Simulation summary

r2SCAN with HSE06 band edges predicts that a praseodymium substitutional on lanthanum in orthorhombic La3AlO6 (space group Cmc2_1, orthorhombic) (site 4a at 0 0.11 0) has a non-4f unpaired-electron count for net charge +3 of 1, a non-4f unpaired-electron count for net charge +2 of 0.00, a non-4f unpaired-electron count for net charge +1 of 1 and a non-4f unpaired-electron count for net charge 0 of 0.00.
r2SCAN+U gives the (101) facet of β-CaCr2O4 (terminated by O over O and Cr) a specific surface energy of 2.01 J/m^2.